{"formula": "Br5CdCsSr", "sg": "C2/c, no. 15", "xc": "HSE06", "calculated band gap [eV]": 4.7}